Computed values

With GGA-PBE, we obtain for Cr2O2(BO3) (space group C2/c) a total magnetic moment per atom of 0.00 Bohr magnetons per atom.
With GGA-PBE, we obtain for the Mg-Ag-Ga compound MgAg₃Ga₂ (space group No. 164) a total magnetic moment per atom of 0.00 Bohr magnetons per atom.
With HSEsol, we obtain for Bi1 Br2 Cu1 Te1 (space group No. 62) a total magnetic moment per atom of 0.00 Bohr magnetons per atom.
With r2SCAN+U, we obtain for lithium copper iron fluoride (LiCuFe₂F₈) (space group No. 2) a total magnetic moment per atom of 0.00 Bohr magnetons per atom.
With r²SCAN, we obtain for yttrium platinum silicide (Y₂Pt₃Si₂) (space group No. 55) a total magnetic moment per atom of 0.00 Bohr magnetons per atom.
Calculations on ytterbium aluminum oxide (Yb₂Al₄O) (space group No. 187) with r²SCAN yield a total magnetic moment per atom of 0.00 Bohr magnetons per atom.
Calculations on Cs3 Ni1 O6 (space group No. 2) with r2SCAN+U (remark: the magnetic order is undecided) yield a total magnetic moment per atom of 0.20 Bohr magnetons per atom.
Calculations on the Eu-Ga-Sn compound EuGaSn (space group No. 194) with r²SCAN yield a total magnetic moment per atom of 2.34 Bohr magnetons per atom.
With r²SCAN, we obtain for Ba2HfTaO6 (space group Fm-3m) a total magnetic moment per atom of 0.00 Bohr magnetons per atom.
Calculations on the K-Pt-Tl compound KPtTl₃ (space group No. 221) with GGA-PBE yield a total magnetic moment per atom of 0.00 Bohr magnetons per atom.
Calculations on potassium scandium indium telluride (KSc₂InTe₄) (space group No. 10) with HSEsol yield a total magnetic moment per atom of 0.00 Bohr magnetons per atom.
Calculations on silver cobalt fluoride (AgCoF₅) (space group No. 15) with r²SCAN yield a total magnetic moment per atom of 0.00 Bohr magnetons per atom.
With r²SCAN, we obtain for Th3NiRh2 (space group Cmcm) a total magnetic moment per atom of 0.00 Bohr magnetons per atom.
With GGA-PBE, we obtain for rubidium gold telluride (Rb₃AuTe₂) (space group No. 167) a total magnetic moment per atom of 0.00 Bohr magnetons per atom.
With r2SCAN+U, we obtain for potassium iron palladium fluoride (KFePdF₆) (space group No. 216) a total magnetic moment per atom of 0.33 Bohr magnetons per atom.
Calculations on C2 N1 Ta3 (space group No. 186) with r²SCAN yield a total magnetic moment per atom of 0.00 Bohr magnetons per atom.
Calculations on calcium platinum fluoride (CaPtF₆) (space group No. 148) with GGA-PBE yield a total magnetic moment per atom of 0.00 Bohr magnetons per atom.
Calculations on Cl1 Ge1 (space group No. 164) with r2SCAN+rVV10 yield a total magnetic moment per atom of 0.00 Bohr magnetons per atom.
With r2SCAN+rVV10, we obtain for hexagonal LiIO₃ a total magnetic moment per atom of 0.00 Bohr magnetons per atom.
Calculations on titanium vanadium nitride (TiVN₂) (space group No. 194) with r²SCAN yield a total magnetic moment per atom of 0.00 Bohr magnetons per atom.
Calculations on rhenium ruthenium phosphide (ReRuP) (space group No. 62) with r²SCAN yield a total magnetic moment per atom of 0.00 Bohr magnetons per atom.
With r²SCAN, we obtain for rubidium lanthanum oxide (RbLa₃O₅) (space group No. 186) a total magnetic moment per atom of 0.00 Bohr magnetons per atom.
Calculations on the Zr-Pt compound Zr₃Pt (space group No. 223) with r²SCAN yield a total magnetic moment per atom of 0.00 Bohr magnetons per atom.
Calculations on CaCo2Os2B4 (space group P-4) with GGA-PBE yield a total magnetic moment per atom of 0.00 Bohr magnetons per atom.